Task: estimate the PBEsol+DMFT result for the (11-20) surface plane of hexagonal cesium trichlorovanadate(II) (space group P63/mmc, hexagonal) (10.8 Å thin film) (remark: not the ground state).
Answer: highest long-lived on-site d-electron moment in the paramagnetic (PM) phase 2.952 μB and largest instantaneous d-shell moment m_inst 3.029 μB